DFT results

Q: What does LDA+U give for monoclinic MgO₃Zn₂ [P2₁/m] (remark: doubtful: it includes the strain energy of another functional's geometry)?
A: The ΔE vs. P2/m order is 2.252 meV per atom.

Task: estimate the SCAN result for TaNbW2 [C2/m] (C2/m order with 44% unlike pairs) (remark: doubtful: it includes the strain energy of another functional's geometry).
Answer: ΔE vs. P2/m order -2.422 meV per atom